Simulation summary

With DFT (r2SCAN), we obtain for ordered K0.25Rb0.75HPo (#44) (remark: without LO-TO splitting) a highest optical phonon frequency at Γ of 4248 1/cm.
With DFT (r2SCAN), we obtain for hafnium germanate (#88) (-1.2% biaxial strain in the (001) plane) (remark: without LO-TO splitting) a highest optical phonon frequency at Γ of 820 1/cm.
Calculations on H4SnP2F2 (#12) (-1% biaxial strain in the (001) plane) with HSE06+D3(BJ) (remark: without LO-TO splitting) yield a highest optical phonon frequency at Γ of 2522 1/cm.
With hybrid DFT (HSE06), we obtain for VWIrPt (Pmmm) (remark: without LO-TO splitting) a highest optical phonon frequency at Γ of 236 1/cm.
Calculations on Ti2SiC (#123) (+1% uniaxial strain along [100], other dimensions held) with DFT (r2SCAN) (remark: without LO-TO splitting) yield a highest optical phonon frequency at Γ of 534 1/cm.
Calculations on Pd3Cu2Ge (#65) (-1% uniaxial strain along [010]) with DFT (r2SCAN) (remark: without LO-TO splitting) yield a highest optical phonon frequency at Γ of 218 1/cm.
Calculations on Ba2AuN (#166) with DFT-PBEsol (remark: without LO-TO splitting) yield a highest optical phonon frequency at Γ of 336 1/cm.
With PET-OMat-S (machine-learned potential), we obtain for NaSbSe2 (#166) (-1.5% biaxial strain in the (11-20) plane) (remark: without LO-TO splitting) a highest optical phonon frequency at Γ of 184 1/cm.
With PET-OMat-S (machine-learned potential), we obtain for CaY4Se7 (#8) (remark: without LO-TO splitting) a highest optical phonon frequency at Γ of 225 1/cm.
With DFT (r2SCAN), we obtain for CaB2GeO6 (#148) (remark: without LO-TO splitting) a highest optical phonon frequency at Γ of 1247 1/cm.
With MACE-MPA-0 (machine-learned potential), we obtain for TaTiGe (#189) (remark: without LO-TO splitting) a highest optical phonon frequency at Γ of 313 1/cm.
With DFT (r2SCAN), we obtain for Cu2NiO2 (#166) (remark: doubtful; without LO-TO splitting) a highest optical phonon frequency at Γ of 420 1/cm.